wurtzite aluminum nitride in P63mc, #186, Be–Ti defect pair (Be_Al–Ti_Al), charge +1, spin 1/2, about Cs symmetry, nucleus: Al with 4 N at 1.87 to 1.90 Å, 1.89 Å from the atom with the most spin, mean of 2 alike
functional: PBEsol on HSE06 geometries
²⁷Al nuclear quadrupole coupling constant (NQCC): 4.62 MHz
net unpaired spin inside the atomic Voronoi polyhedron: 0.000 electrons

corundum (alumina), Y–Zn defect pair (Y_Al–Zn_Al), charge +2, spin 3/2, about C1 symmetry, nucleus: Al with 6 O at 1.83 to 2.00 Å, 1.91 Å from the atom with the most spin
functional: PBEsol on HSE06 geometries
remark: the ground state is unsure
²⁷Al nuclear quadrupole coupling constant (NQCC): -2.67 MHz
net unpaired spin inside the atomic Voronoi polyhedron: -0.004 electrons